{"compound": "thermal ALD of NbSi2 on Si-terminated NbSi2(10-12) from NbCl5, then SiHCl3, then H2", "system": "doses: 10 Pa for 2 s then 100 Pa for 10 s then 100 Pa for 10 s, with 5 s purges", "method": "a mean-field microkinetic model on r2SCAN+rVV10//rev-vdW-DF2 (worse than guessing on published processes)", "remark": "this model missed its lab check; some by-products' volatility is assumed; saturation is unsure, as dense layers rebuild the surface; etching; that may be false, as this functional puts deposition too far uphill; the amount may depend on the film's assumed reach", "net Nb gain per ALD cycle at a substrate temperature of 300 °C [atoms/nm²]": -5.0, "net Si gain per ALD cycle at a substrate temperature of 300 °C [atoms/nm²]": -10, "net Nb gain per ALD cycle at a substrate temperature of 400 °C [atoms/nm²]": -5.0, "net Si gain per ALD cycle at a substrate temperature of 400 °C [atoms/nm²]": -10}
{"compound": "bare RuAl(110)", "system": "C atom (in C5H16NSi2; bonded to 3 H and Si; one of 5 alike) of reacted SiMe3(NHSiMe3) (split into C5H16NSi2 (on Ru) and CH3 (on Ru)), coverage 1.00 per nm²", "method": "RPBE ΔSCF on r2SCAN+rVV10 geometries", "remark": "its lab check passed, but had no case like this; other products may be lower", "BE(C 1s) relative to the Fermi edge with single-line experimental calibration [eV]": 284.16}